Simulation summary

formula	space group	system	theory	remark	result
hydroxylated β-Ga2O3(010) with 5.8 μ1-OH and 5.8 μ-OH per nm²	-	etch step HF(g) → F (on 1 Ga) + H (on 1 O) (HF splitting its H-F bond, starting over Ga and O), in-plane cell area of 1.37 nm²	r²SCAN+rVV10	-	fluorine–hydrogen separation in the transition state for the bond that breaks 0.95 Å
α-quartz silica	-	Li_i–Al_Si center, charge -1, spin 1/2, about C1 symmetry, nucleus: Al with 4 O at 1.70 to 1.76 Å and 1 Li at 2.56 Å, part of the defect, 5.06 Å from the atom with the most spin	hybrid DFT (HSE06)	this charge is never the stable one; the isotropic part lacks core polarization	a_iso(²⁷Al) 0.21 MHz; ²⁷Al dipolar hyperfine coupling b (A_∥ = a_iso + 2b) 0.17 MHz
a-InGaZnO (In:Ga:Zn = 2:1:1)	-	O atom (bonded to 3 In; 3.39 Å from the defect) at an O vacancy holding one H (charge -1; as H on metal; the missing O was bonded to 1 In, 1 Ga and 1 Zn; nearest metals Ga at 1.5 Å, In at 1.8 Å, Zn at 2.1 Å, In at 3.6 Å and In at 3.6 Å)	DFT (r2SCAN)	such values missed their lab check; a learned potential made the glass; it may ionize in a larger cell; metals trap two of the electrons, and in HSE06 such forms are almost never as stable as charge +1	¹⁷O NMR quadrupolar coupling parameter C_Q 5.50 MHz; asymmetry parameter η of the electric field gradient tensor 0.07
entrance-channel complex of the gas-phase MoCl4 + PH3 → Mo(PH2)Cl3 + HCl protolysis	-	triplet spin state	ωB97X-D3(BJ)	-	entropy with respect to the infinitely separated reactants (298 K, 1 bar) -145.4 J/(mol K); Hirshfeld fragment charge (first reactant) -0.23 e; N_α − N_β on the first reactant fragment 1.96
the reaction Ti(N(CH3)2)3(Cp)* + H* → Ti(N(CH3)2)3* + CpH* on N/Ti-terminated TiN(100)	-	-	r²SCAN+rVV10//rev-vdW-DF2	the same calculation in rev-vdW-DF2 missed its lab check; the path may rise further; a lower path, on which other bonds change too, may exist; only an estimate, as no saddle converged	activation barrier with respect to the separately adsorbed reactants 2.69 eV
clean InN(10-10)	-	neutral Sc atom on In's site, 1.61 nm² cell	r²SCAN+rVV10	this method missed its lab check	surface segregation energy referenced to layer 6, negative if favored 0.01 eV; segregation energy from the 6th to the 2nd atomic layer, negative if favorable -0.16 eV; segregation energy from the sixth atomic layer to the third atomic layer, negative if favourable 0.05 eV; segregation energy from layer 6 to layer 4, negative if favorable 0.02 eV
the reaction CH3CCHCCH* → CH2CCHCCH* + H* on Sc/Si-terminated ScSi(010) (axes c < a < b)	-	-	harmonic transition-state theory on r²SCAN+rVV10//rev-vdW-DF2	the same calculation in rev-vdW-DF2 missed its lab check on barriers	log10 of the forward rate constant in s⁻¹ at 200 °C 5.0; log10 of the forward rate constant in s⁻¹ at 300 °C 6.3; log10 of the forward rate constant in s⁻¹ at 400 °C 7.2; base-10 logarithm of the per-site reverse rate constant in s⁻¹ at 300 °C and unit coverages 6.5
hydroxylated (0001) surface of wurtzite ZnO with 5.6 bridging OH groups per nm²	-	surface O atom (bonded to H and 2 Zn; 0.1 Å above the adsorbate-free surface's top heavy atom; one of 2 alike) beside the adsorbed product of the step O-H* + Hf(NMe2)4 → O-Hf(NMe2)3* + HNMe2, areal coverage of 0.92 per square nanometer	r²SCAN on r²SCAN+rVV10 geometries	the slab has an unscreened polarization field; the product may have lower forms	ground-state Bader charge of O -1.26 e; q_Bader(O) with the core hole (hole charge included) -0.80 e; range (max − min) of O 1s shifts over like atoms in the initial-state approximation 0.13 eV
TaSi2	P6222	Sn migration by the interstitial mechanism	optB86b-vdW on r²SCAN geometries	not checked against measurements	diffusion barrier along [001] 2.22 eV; E_m (3D), upper bound 2.62 eV; highest saddle-point energy along the Sn diffusion path relative to bulk Sn 7.68 eV
CH3CH2I(ads) → CH3CHI(ads) + H(ads) on Ru(0001) at a CH3 precoverage of 5.9 nm⁻²	-	A = 1.02 nm²	rev-vdW-DF2	this method missed its lab check on clean surfaces' barriers; the barrier may be too high, as the path starts above the reactants' lowest state	transition-state energy relative to the adsorbed reactant 0.91 eV
second transition state in the aqueous cleavage of the Si-Si bond of SiHF2-SiH3 (a cluster model of silicon) by F⁻ with NH4⁺	-	3 further explicit waters, etchant at 1 mol/L, its parts already together, associative path; at this point: Si-Si breaks	B3LYP-D4/C-PCM	-	Si–Si_LG distance (LG: leaving group) 3.167 Å; imaginary frequency magnitude 107 1/cm
Si–N acid hydrolysis with H3O⁺(aq) at Si(NH2)2-NH in cyclo-Si(NH2)2NH(SiH2NH)3 (Si3N4 cluster model)	-	3 additional explicit water molecules, 1 M etchant, associative mechanism	PBE0-D3(BJ)/SMD//B3LYP-D4	this method missed its lab check; probably overstates the barrier, as another protonated group would leave first; ωB97M-V's Si-N barriers are far below those from measured etch rates	activation free energy at 25 °C (largest rise from the reactants or any earlier minimum, on or off the pathway) 67.2 kJ mol⁻¹; per-bond log10 TST rate (rate in s⁻¹) for 1 M etchant at T = 25 °C 1.0
polar orthorhombic (Pca21) HfO2 with Ca on 6.25% of the cation sites and compensating vacancies on 3.12% of the O sites	-	clamped to the polar phase's (111) plane at -2% biaxial strain, in its own lowest orientation, one quasi-random Hf30Ca2O62 cell	DFT (r2SCAN)	not checked against measurements	smallest pseudocubic lattice constant 5.000 Å; length of the middle pseudocubic axis 5.074 Å; maximum pseudocubic lattice parameter 5.211 Å
Co	Fm-3m	Ru-O pair (Ru on Co's site and interstitial O), 108-site supercell, 3.97 Å apart, sharing 1 host neighbour, O beside 6 Co, parallel moments	RPBE on rescaled r²SCAN geometries	not checked against measurements	E_b (positive if bound) -0.015 eV
α-alumina	-	Zr_Al–La_Al center, charge -1, spin 1, about C1 symmetry, nucleus: La with 8 O at 2.16 to 3.06 Å, part of the defect, 2.79 Å from the atom with the most spin	PBEsol on HSE06 geometries	-	N↑ − N↓ in the atom's Voronoi cell 0.332 electrons
ferroelectric orthorhombic hafnium oxide	-	H_i–Ta_Hf center, charge 0, C1 symmetry, local vibrational mode: the 2nd highest of 3	RPBE at r²SCAN's lattice	-	wave number within the harmonic approximation 1269 1/cm